Nb1 O4 Ti1 in I-4m2, no. 119, +1% uniaxial deformation along [001] | r²SCAN (remark: without LO-TO splitting) | top optical phonon: 628 cm⁻¹
O3 W1 in Pbcn, no. 60, 3 GPa | r²SCAN (remark: without LO-TO splitting) | top optical phonon: 1082 cm⁻¹
RuPdInGa in Pmmm | PET-OMAD-S (machine-learned potential) (remark: without LO-TO splitting) | top optical phonon: 237 cm⁻¹
Au1 Ca1 Mn1 Si2 in I-4m2, no. 119 | r²SCAN (remark: without LO-TO splitting) | top optical phonon: 419 cm⁻¹